Calculated properties

Task: estimate the HSE06 result for Sr$_2$PtZn$_3$ (R$\bar{3}$m, No. 166).
Answer: computed energy gap 0.00 eV